Sc3Hf2NbN6 in C2/m
functional: BEEF-vdW
density of states within about 0.4 eV of the Fermi level: 0.304 states/eV per atom

Ca8Mg2Rh in C2/m, (001) surface, 20.1 Å film
functional: HSE06
density of states within about 0.2 eV of the Fermi level: 0.732 states/eV per atom